Simulation summary

r²SCAN on HSE06 geometries predicts that the complex formed by an As atom occupying a N lattice site and a Mn atom occupying a Ga lattice site in GaN (charge +1, spin 3/2, about Cs symmetry, nucleus: Ga with 4 N at 1.93 to 1.95 Å, 3.29 Å from the atom with the most spin, mean of 2 alike) (remark: the sign means little, as η is near 1) has a quadrupole coupling eQVzz/h of ⁶⁹Ga of 6.15 MHz.